At the vdW-DF-cx level, HfPo₂Te₃ [Cmcm] shows a formation energy per atom of -0.38 eV/atom.
According to r2SCAN meta-GGA, WRe₂N [P3m1] has a formation energy per atom of -0.15 eV/atom.
According to r2SCAN meta-GGA, BaHg₂As₂ [Pnma] has a formation energy per atom of -0.56 eV/atom.
According to r2SCAN meta-GGA, ZnAu2SiTe4 [I-4] has a formation energy per atom of -0.16 eV/atom.